First-principles data

Compound & Case & Theory & Remark & Lowest harmonic frequency in the band [cm⁻¹] & Upper end of the band's harmonic frequency range [cm⁻¹] & Harmonic vibrational wavenumber for light polarised along the surface normal [cm⁻¹] & Harmonic IR band position for light polarized parallel to the surface [cm⁻¹] \\
\hline
SiO$_2$ (amorphous, surface OH: 4.1 nm⁻²) & band of the Si-O stretch of OH bonded to Si (mixed with the motion of the slab's own bonds; the lower in wavenumber of 2 such; 4 modes per cell) at the reacting site before the step O-H* + Si(nPr)(OMe)3 → O-Si(OMe)3* + C3H8, 1.5 nm² cell & r2SCAN+rVV10 & such values missed their lab check in r2SCAN+rVV10; one small patch, and a learned potential made the glass & 917 & 998 & 992 & 952 \\